{"formula": "monoclinic SrPt2InGe", "sg": "P2_1/m", "xc": "r²SCAN", "ΔEf [eV per atom]": -0.86}
{"formula": "triclinic C16H19NO3", "sg": "P-1", "xc": "r2SCAN+rVV10", "ΔEf [eV per atom]": -0.13}
{"formula": "hexagonal YPdZn", "sg": "P-62m", "xc": "r²SCAN", "ΔEf [eV per atom]": -0.76}
{"formula": "tetragonal Hf4GaP", "sg": "I422", "xc": "r²SCAN", "ΔEf [eV per atom]": -0.82}